Computed values

RbSrBeF₅ (P3m1) / r²SCAN / magnetic moment: 0.00 μ_B/atom